First-principles data

2L WS2 (R-type, AbA BcB → AbA CaC sliding), out-of-plane pressure of 0.5 GPa, stacking labeled bottom to top, anions in uppercase / optB86b-vdW (remark: not checked against measurements) / maximum interlayer shear stress 557 MPa
Mo(110), with half a layer of O in threefold hollows (2×1), band of the symmetric N-H stretch of NH2 bonded to Mo and N (one mode per cell) at the reacting site after the step N2H4 → NHNH2* + H* (N2H4 dissociates at a bond to H), 1.1 nm² cell / DFT (PBEsol) (remark: not checked against measurements; the product may have lower forms) / per-cell infrared absorption intensity for light polarized normal to the surface 1.1 km/mol
loss of F from Al(CH3CH(CH2)CH3)F* forming Al(CH3CH(CH2)CH3)* and F* over NiAl(100) (Al-terminated) / rev-vdW-DF2 / length of the breaking Al-F bond in the transition state 2.95 Å / rigid-slab imaginary frequency at the first-order saddle point, given as a positive number 67 cm-1 / ZPE correction to E_a,fwd -0.01 eV
HfO2/SiO2 gate stack on Si(001), Si atom (bonded to 3 O at 1.66 to 1.84 Å and 1 Hf at 2.80 Å; 1.3 Å from the defect's centre; 0.7 Å into the amorphous SiO2 from the SiO2/HfO2 interface nearest the channel's upper face) at an O vacancy (charge 0; 0.1 Å into the amorphous HfO2 from the SiO2/HfO2 interface nearest the channel's upper face) in a stack / r2SCAN ΔSCF on HSE06 geometries (remark: atoms' shifts narrowly missed their lab check; one small model of the interface; includes a wider rearrangement of the stack; atoms move off their sites; a final state kept from drawing electrons into an empty level; the frozen core made Si's shifts 12% too large in test molecules) / Si 2p chemical shift relative to the same atom in the absence of the defect -0.94 eV
monoclinic Ga2O3, Ge at the Ga position neighboring Ca at the Ga position, charge +1, spin 1/2, on the Ga site with 4 O at a mean 1.84 Å and the Ga site with 6 O at a mean 2.00 Å, about C1 symmetry, nucleus: Ga with 6 O at 1.94 to 2.09 Å, 4.4 Å from the atom with the most spin / HSE06 hybrid DFT / nuclear quadrupole coupling constant (NQCC) of gallium-69 12.3 MHz / η_EFG 0.28 / integrated spin magnetization in the atom's Voronoi volume 0.000 electrons / d-projected spin magnetization within the atom's PAW sphere 0.001 electrons
an extra Ni atom in amorphous AlN, charge 0, mean over cells' lowest sites / DD-PBE0 on r2SCAN geometries (remark: not checked against measurements; a learned potential made the glass) / insertion energy relative to an isolated Ni atom -2.72 eV
fcc-Ir Σ5 (310)/[001] STGB, 44-site bicrystal, 3.9 Å wide at its narrowest, GBs every 14 Å, 450 eV basis cutoff, strained along the GB normal at 0 K with lateral lattice constants fixed, ε = 0 at the pristine bicrystal length, positive = tensile / r2SCAN meta-GGA / normal stress under 0% tensile strain 0.0 GPa / normal stress under 3% tensile strain 15.1 GPa / normal stress under 6% tensile strain 26.8 GPa / normal stress under 9% tensile strain 35.2 GPa
O2 adsorbate on the Al/Ru-terminated RuAl(110) facet / detailed balance with unit sticking on r2SCAN+rVV10//rev-vdW-DF2 (remark: the same calculation in rev-vdW-DF2 missed its lab check on binding energies; some starts fell apart, so it may be short-lived; the slab's lower magnetic state isn't used) / common logarithm of the desorption rate coefficient k_des in s⁻¹ at 200 °C -6.2 / common logarithm of the desorption rate coefficient k_des in s⁻¹ at 300 °C -2.2 / common logarithm of the desorption rate coefficient k_des in s⁻¹ at 400 °C 0.5
wurtzite GaN with Mg on 16.7% of the cation sites and Hf on 16.7% of the cation sites, (0001) film at 0% biaxial strain, one quasi-random Ga32Mg8Hf8N48 cell, single domain / r2SCAN+rVV10 (remark: not checked against measurements) / second-order elastic constant C11 288 GPa / second-order elastic constant C12 133 GPa / second-order elastic constant C13 113 GPa / second-order elastic constant C33 253 GPa / second-order elastic constant C44 79 GPa
ligand-exchange pathway from TiBr4 + Ga(CH3)3 to Ti(CH3)Br3 + Ga(CH3)2Br in the gas phase / ωB97X-D3(BJ) / reacting Ti-Br bond length in reactant 1 2.30 Å / Mayer bond index for the Ti-Br bond that reacts in the first reactant 1.24 / net charge on the Ti atom in reactant 1 by Hirshfeld partitioning 0.30 e / length of the reacting Ga–C bond in the second reactant 1.97 Å / MBO(Ga–C) for the reacting bond in the second reactant 1.03 / Hirshfeld charge on Ga in the second reactant 0.52 e
amorphous Ga-Zn oxide (Ga:Zn = 1:5), Zn atom (bonded to 4 O; 3.88 Å from the defect) at an O vacancy (charge 0; the missing O was bonded to 1 Ga and 2 Zn; nearest metals Zn at 1.6 Å, Zn at 1.6 Å, Ga at 2.4 Å, Zn at 2.7 Å and Zn at 2.8 Å) / r2SCAN meta-GGA (remark: not checked against measurements; a learned potential made the glass; with the core hole its sign may differ) / Zn 1s XPS binding energy shift (initial-state approximation) referenced to the mean of all Zn sites in the defect-free film 0.04 eV / initial-state contribution to the Zn 1s binding energy shift, referenced to the same atom with no defect present -0.03 eV
AlH(CH3)2* dissociation to Al(CH3)2* + H* on the (110) face of Al-terminated Al3Ta carrying 8.6 CH3O per nm², in-plane cell area 1.4 nm² / harmonic transition-state theory on r2SCAN+rVV10//rev-vdW-DF2 (remark: the same calculation in rev-vdW-DF2 missed its lab check on clean surfaces' barriers; the layer has a lower arrangement that the search missed; the surface itself rearranges; the layer rearranges into a higher form than its reference, and a lower one may exist; the barrier may be too low, as DFT didn't follow the whole path; any barrier to entering the layer is left out) / log10 of the reactive sticking coefficient at 300 °C, neglecting site blocking by the layer -7.7
amorphous phase of In-Ga-Zn-O with 3:2:1 cation stoichiometry, In atom (with a share of the trapped electrons; neighbours O at 2.12, 2.18, 2.26 and 2.45 Å; nearest metal Ga at 3.10 Å; 1.76 Å from the defect) at an O vacancy (charge 0; the missing O was bonded to 2 In and 1 Ga; nearest metals In at 1.5 Å, In at 1.8 Å, Ga at 2.2 Å, In at 3.6 Å and Ga at 3.7 Å) / r2SCAN ΔSCF (remark: not checked against measurements; a learned potential made the glass; the structure isn't a minimum in HSE06) / In 3d XPS binding energy shift vs. the mean over In atoms in the defect-free film -0.23 eV
NbN (No. 225), under equibiaxial tensile strain in the (110) plane, relaxed along the normal / RPBE (remark: in r2SCAN the structure is unstable, or nearly so, even before it's strained) / mean in-plane Cauchy stress at a biaxial strain of 12% 31.9 GPa / mean in-plane Cauchy stress at a biaxial strain of 14% 36.5 GPa / mean in-plane Cauchy stress at a biaxial strain of 16% 40.9 GPa / mean in-plane Cauchy stress at a biaxial strain of 18% 44.5 GPa / mean in-plane Cauchy stress at a biaxial strain of 20% 47.4 GPa / mean in-plane Cauchy stress at a biaxial strain of 22% 49.8 GPa
4H-SiC (P63mc), Be on Si's site next to P on C's site, 4H polytype, charge 0, spin 1/2, on the hexagonal site of Si and the quasi-cubic site of C, about C1 symmetry, nucleus: Si with 4 C at 1.86 to 1.90 Å, 4.56 Å from the atom with the most spin / r2SCAN on HSE06 geometries / integrated spin magnetization in the atom's Voronoi volume 0.013 electrons
adsorbed SiHOC(CF3)(CHC(CF3)(O)) on Rh(100) / optB88-vdW//rev-vdW-DF2 (remark: the same calculation in rev-vdW-DF2 missed its lab check; some starts fell apart, so it may be short-lived) / E_f vs. H2O(g), CH4(g), SiH4(g), HF(g) and H2(g) 5.58 eV
amorphous phase of In-Ga-Zn-O with 1:3:6 cation stoichiometry, Ga atom (bonded to 4 O; 2.90 Å from the defect) at an O vacancy holding one H (charge -1; as H on metal; the missing O was bonded to 1 In, 1 Ga and 2 Zn; nearest metals Zn at 1.9 Å, Zn at 2.0 Å, Ga at 2.0 Å, In at 2.2 Å and Zn at 2.8 Å) / r2SCAN meta-GGA (remark: such values missed their lab check; a learned potential made the glass; it may ionize in a larger cell; metals trap two of the electrons, and in HSE06 such forms are almost never as stable as charge +1) / nuclear quadrupole coupling constant C_Q of ⁷¹Ga 12.7 MHz / quadrupolar asymmetry 0.41
cuprite (Cu2O), H interstitial neighboring Cl at the O position, charge 0, atom: Cl with 5 Cu at 2.19 to 2.77 Å, part of the defect / PBEsol ΔSCF on r2SCAN geometries (remark: such values missed their lab check, which had only other elements) / ΔE_B(Cl 2p) relative to Cl_O (q = +1) -3.12 eV
amorphous InGaZnO4 surface model (OH coverage = 6.9 nm⁻²), band of the symmetric Si-Cl stretch of Cl bonded to Si (the 2nd highest in wavenumber of 3 such; one mode per cell) at the reacting site before the step O-H* + O-Si(SiCl3)Cl2* → (O)2Si(SiCl3)Cl* + HCl (earlier: Si2Cl6 binds at O-H and loses Cl as HCl; SiCl3 = trichlorosilyl), in-plane cell area of 1.2 nm² / rev-vdW-DF2 (remark: one small patch, and a learned potential made the glass) / ⟨d⟩ of the stretching bonds 2.069 Å
amorphous AlF3, ligand transfer F* + Sn(acac)2 → acac* + SnF(acac), which hands acac to a top Al atom (originally bonded to 5 F), 1.39 nm² cell / rev-vdW-DF2//r2SCAN+rVV10 (remark: r2SCAN+rVV10 missed its lab check on barriers; a higher saddle may lie on the way; a lower path may exist; a more strongly bound state lies off this path; one site of one small amorphous model; the barrier may be largely the molecule's release from another site; the saddle may be that of another motion) / overall barrier including desorption (largest rise from any state to a later one) 2.23 eV
amorphous Ga-Zn oxide (Ga:Zn = 2:1), Zn atom (with a share of the trapped electrons; neighbours O at 1.91, 2.00 and 2.35 Å; nearest metal Zn at 2.31 Å; 2.58 Å from the defect) at interstitial H (charge -1; as a hydroxyl; nearest metals Ga at 2.5 Å, Zn at 2.5 Å, Zn at 2.5 Å, Zn at 2.6 Å and Ga at 2.7 Å) / LAK on r2SCAN geometries (remark: such values missed their lab check; a learned potential made the glass; metals trap two of the electrons; includes a lasting rearrangement of the glass) / nuclear quadrupole coupling constant C_Q of ⁶⁷Zn 32.3 MHz / quadrupolar asymmetry 0.75
hexagonal La2O3 (P-3m1), Y on La's site next to interstitial O, charge -1, spin 1/2, about Cs symmetry, nucleus: La with 7 O at 2.28 to 2.77 Å, 4.65 Å from the atom with the most spin / DD-PBE0 on HSE06 geometries (remark: this charge is never the stable one) / integrated spin magnetization in the atom's Voronoi volume 0.002 electrons
polar orthorhombic HfO2 (No. 29), N at the O position, O sublattice position coordinated by 3 Hf atoms, mean separation 2.10 Å, total spin magnetization 1 μB (charge state 0), 0 μB (charge state -1), metastable state of the -1 defect / HSE06 hybrid DFT / total mass-weighted distortion ΔQ (0/-1) 2.97 amu^½ Å / max. atomic displacement, 0/-1 0.13 Å
polar Pca2₁ phase of HfO2 with 12.5 cat.% Y and 6.25 cat.% Mo, fully relaxed, one Hf26Y4Mo2O64 SQS, uniform switching through the tetragonal P4_2/nmc structure / DFT (PBEsol) (remark: not checked against measurements; probably an upper bound) / barrier height for polarization switching 34.7 meV per formula unit